{"formula": "Ti6C3N", "sg": "C2", "xc": "DFT-r2SCAN", "average Ti-site bond length (4 nearest neighbors) [Å]": 2.120}